compound & case & functional & remark & average high-frequency dielectric constant ε∞ \\
\hline
monoclinic Hf0.5Zr0.5O2, space group P21/c, doped with beryllium (9.38% of cation sites) and containing 4.69% compensating oxygen vacancies & fully relaxed, single Zr15Hf14Be3O61 SQS & r2SCAN meta-GGA & not checked against measurements & 4.45 \\
t-phase ZrO2 (space group P42/nmc) with 6.25 cation% Gd and 6.25 cation% Nb & fully relaxed, single Zr28Gd2Nb2O64 SQS & r2SCAN meta-GGA & not checked against measurements & 5.09 \\
orthorhombic Pca21 ZrO2 in which Ce occupies 12.5% of the cation sites as a cluster of neighbouring dopants & fully relaxed Zr28Ce4O64 supercell & r2SCAN meta-GGA & not checked against measurements & 5.28 \\
Y-doped tetragonal (P42/nmc) ZrO2 with Y on 12.5% of cation sites and compensating vacancies on 3.12% of O sites & fully relaxed, single Zr28Y4O62 SQS & DFT (PBEsol) & - & 5.40 \\
P42/nmc HfO2 containing 6.25 cation% Gd, 3.12 cation% Ti and compensating vacancies on 1.56% of O sites & fully relaxed, single Hf29Gd2TiO63 SQS & DFT-LDA & not checked against measurements & 5.20 \\
Pca2₁ Hf0.5Zr0.5O2 with 6.25% Mn on cation sites, compensated by vacancies on 3.12% of O sites & fully relaxed, single Hf15Zr15Mn2O62 SQS & HSE06 hybrid DFT & not checked against measurements & 4.48 \\
tetragonal polymorph of HfO2 (P42/nmc) with cerium replacing 12.5% of the host cations & -2% biaxial strain relative to the polar phase's (111) plane, lowest-energy orientation for this phase, one Hf28Ce4O64 SQS cell & DFT (PBEsol) & not checked against measurements; the tetragonal cell is distorted, and is tetragonal only on average & 5.40 \\
tetragonal (P42/nmc) ZrO2 with Mg on 3.12% of the cation sites and compensating vacancies on 1.56% of the O sites & clamped to the polar phase's (111) plane at -1% biaxial strain, in its own lowest orientation, one quasi-random Zr31MgO63 cell & DFT (PBEsol) & not checked against measurements & 5.50 \\
monoclinic Hf0.5Zr0.5O2, space group P21/c, with La on 12.5% and Ta on 12.5% of cation sites & fully relaxed, single Hf12Zr12La4Ta4O64 SQS & HSE06 hybrid DFT & not checked against measurements & 4.43 \\
monoclinic HfO2, space group P21/c, with Y on 6.25% and Ta on 6.25% of cation sites & fully relaxed, single Hf28Y2Ta2O64 SQS & DFT-LDA & not checked against measurements & 5.02 \\
polar o-HfO2 (Pca2_1) with a cation sublattice that is 12.5% Ta and 3.12% vacant, the vacancies compensating the Ta & fully relaxed, single Hf27Ta4O64 SQS & DFT-LDA & not checked against measurements & 5.29 \\
t-phase HfO2 (P42/nmc) with 12.5 cation % Al filled layer by layer into adjacent cation planes stacked along [010] of the polar phase and compensating vacancies at 3.12% of the O positions & fully relaxed Hf28Al4O62 supercell & HSE06 hybrid DFT & not checked against measurements; the tetragonal cell is distorted, and is tetragonal only on average & 4.27 \\
P42/nmc tetragonal HfO2:(Gd,F), Gd on 3.12% of cation sites, F on 1.56% of anion sites & fully relaxed, single Hf31GdO63F SQS & DFT (PBEsol) & not checked against measurements; the cell is held, and may deform if free & 5.12 \\
polar orthorhombic (Pca21) Hf0.5Zr0.5O2 with Co on 3.12% of the cation sites and compensating vacancies on 1.56% of the O sites & stress-free, one quasi-random Zr16Hf15CoO63 cell & HSE06 hybrid DFT & not checked against measurements & 4.52 \\
monoclinic HfO2, space group P21/c, with Gd on 3.12% and Ta on 3.12% of cation sites & fully relaxed, single Hf30GdTaO64 SQS & r2SCAN meta-GGA & not checked against measurements & 4.57 \\
P42/nmc tetragonal HfO2:(Al,F), Al on 6.25% of cation sites, F on 3.12% of anion sites & fully relaxed, single Hf30Al2O62F2 SQS & r2SCAN meta-GGA & not checked against measurements; the tetragonal cell is distorted, and is tetragonal only on average; the cell is held, and may deform if free; the atoms moved further after the cell was relaxed, which leaves some stress & 4.56 \\
HfO2 (Pca2₁) doped with Ce at 25% of the cation sublattice & fully relaxed, single Hf24Ce8O64 SQS & r2SCAN meta-GGA & not checked against measurements & 5.28 \\
monoclinic ZrO2, space group P21/c, with Lu on 12.5% and Ta on 12.5% of cation sites & fully relaxed, single Zr24Lu4Ta4O64 SQS & DFT (PBEsol) & not checked against measurements & 5.31 \\
polar o-ZrO2 co-doped with cation-site Y (6.25%) and anion-site F (3.12%) & fully relaxed, single Zr30Y2O62F2 SQS & r²SCAN+rVV10 & not checked against measurements & 4.93 \\
Be-doped tetragonal (P42/nmc) Hf0.5Zr0.5O2 with Be on 3.12% of cation sites and compensating vacancies on 1.56% of O sites & -2% biaxial strain relative to the polar phase's (001) plane, lowest-energy orientation for this phase, one Zr16Hf15BeO63 SQS cell & DFT-LDA & not checked against measurements & 5.33 \\
tetragonal (P42/nmc) Hf0.5Zr0.5O2 with La on 12.5% of the cation sites and Nb on 12.5% of the cation sites & stress-free, one quasi-random Hf12Zr12La4Nb4O64 cell & HSE06 hybrid DFT & not checked against measurements; the tetragonal cell is distorted, and is tetragonal only on average & 4.60 \\
P42/nmc HfO2 containing 12.5 cation% Y, 6.25 cation% Ti and compensating vacancies on 3.12% of O sites & fully relaxed, single Hf26Y4Ti2O62 SQS & HSE06 hybrid DFT & not checked against measurements; the tetragonal cell is distorted, and is tetragonal only on average & 4.40 \\
polar Pca2₁ ZrO2 with cation-site fractions of 6.25% Ga and 6.25% Ta & fully relaxed, single Zr28Ga2Ta2O64 SQS & DFT (PBEsol) & not checked against measurements & 5.52 \\
Al-doped tetragonal (P42/nmc) HfO2 with Al on 12.5% of cation sites and compensating vacancies on 3.12% of O sites & fully relaxed, single Hf28Al4O62 SQS & DFT (PBEsol) & not checked against measurements; the tetragonal cell is distorted, and is tetragonal only on average & 4.85 \\
tetragonal P42/nmc ZrO2 & εxx = εyy = -2% referred to the polar phase's (011) plane, this phase's own lowest-energy orientation & DFT (PBEsol) & not checked against measurements & 5.60 \\
orthorhombic Pca2_1 ZrO2 with La and Al on 6.25% and 6.25% of the cation sites and compensating V_O on 3.12% of the O sites & fully relaxed, single Zr28La2Al2O62 SQS & r²SCAN+rVV10 & not checked against measurements; the polar phase is strongly distorted & 4.85 \\
monoclinic Hf0.5Zr0.5O2, space group P21/c, with Mg on 3.12% and W on 3.12% of cation sites & fully relaxed, single Hf15Zr15MgWO64 SQS & DFT-LDA & not checked against measurements & 5.20 \\
Al-doped tetragonal (P42/nmc) Hf0.5Zr0.5O2 with Al on 6.25% of cation sites and compensating vacancies on 1.56% of O sites & +2% biaxial strain relative to the polar phase's (111) plane, lowest-energy orientation for this phase, one Hf15Zr15Al2O63 SQS cell & DFT (PBEsol) & not checked against measurements; the tetragonal cell is distorted, and is tetragonal only on average & 5.18 \\
tetragonal (P42/nmc) Hf0.5Zr0.5O2 with Y on 6.25% of the cation sites, Sc on 6.25% of the cation sites and compensating vacancies on 3.12% of the O sites & stress-free, one quasi-random Hf14Zr14Y2Sc2O62 cell & DFT (PBEsol) & not checked against measurements; the tetragonal cell is distorted, and is tetragonal only on average & 5.25 \\
Hf0.5Zr0.5O2 (Pca2₁) doped with Si at 3.12% of the cation sublattice & fully relaxed, single Zr16Hf15SiO64 SQS & DFT (PBEsol) & not checked against measurements & 5.31 \\
tetragonal polymorph of Hf0.5Zr0.5O2 (P42/nmc) with titanium replacing 12.5% of the host cations & 0% biaxial strain relative to the polar phase's (001) plane, lowest-energy orientation for this phase, one Hf14Zr14Ti4O64 SQS cell & DFT-LDA & not checked against measurements; the tetragonal cell is distorted, and is tetragonal only on average & 5.51 \\
monoclinic (P21/c) Hf0.5Zr0.5O2 with Se on 3.12% of the anion sites & fully relaxed, single Hf16Zr16O62Se2 SQS & DFT (PBEsol) & not checked against measurements & 5.54 \\